First-principles data

H interstitial in amorphous In-Ga-Sn-O (In:Ga:Sn = 1:1:1), 11 sampled electron trap sites, E_F at the CBM by HSE06 (relaxed in HSE06) (remark: a learned potential made the glass; not checked against measurements) → proportion of sites with equilibrium charge state +1 100 %
amorphous indium scandium oxide (In:Sc = 5:1 in atomic ratio) with interstitial hydrogen, 12 sampled electron trap sites, E_F at the CBM by r²SCAN (remark: a learned potential made the glass; not checked against measurements) → proportion of sites with equilibrium charge state +1 100 %
H interstitial in amorphous In-Sn-Zn-O (In:Sn:Zn = 1:1:1), 18 sampled electron trap sites, E_F at the CBM by DD-PBE0 (remark: a learned potential made the glass; not checked against measurements) → proportion of sites with equilibrium charge state +1 100 %